[DFT (r2SCAN)] L21 NbRu2Al, neutral Al vacancy, supercell size: 32 atoms: DOS near EF (about ±0.4 eV) = 0.339 states/eV per atom